Simulation summary

When BaMg2O3 (Immm) is calculated with hybrid DFT (HSE06), the calculated Eg^dir is 4.963 eV.

We ran hybrid DFT (HSE06) on Ba2RhNbO6 (Fm-3m) and found that its calculated Eg^dir is 2.675 eV.